Computed values

alpha-cristobalite SiO2 (P41212) / DFT-r2SCAN (remark: doubtful: it includes the strain energy of another functional's geometry) / total-energy difference E − E_P6222: -2.16 meV atom⁻¹